First-principles data

| Crystal | Theory | Remark | Rhodium-carbon distance in the activated complex (bond being broken) [Å] | Transition-state imaginary-mode wavenumber with immobile slab atoms, sign dropped [1/cm] | Bader charge on the adsorbate in the transition state (net) [e] | ZPE correction to Ea,fwd [eV] |
|---|---|---|---|---|---|---|
| reaction RhCp(CO)2* → RhCp(CO)* + CO* on Rh(211) | rev-vdW-DF2 | a lower path, on which other bonds change too, may exist; the barrier may be far too high, as the path may not begin at the reactant's lowest pose; it probably has a faster way to split | 2.56 | 210 | -0.52 | 0.00 |
| dissociation of Rh(cyclo[CCHCHCHCH])(C₂H₄)₂* into Rh(C₂H₄)₂* and cyclo[CCHCHCHCH]* on Al/Rh-terminated RhAl(110) | rev-vdW-DF2 | - | 2.33 | 86 | -1.19 | 0.01 |